Calculated properties

| Formula | Symmetry | Theory | Formation energy [eV/atom] |
|---|---|---|---|
| HfSiC2 | P63mc | DFT (LDA) | -0.01 |
| trigonal Rb4HfPtBr12 (rubidium hafnium platinum bromide) | P-3m1 | DFT-PBE | -1.46 |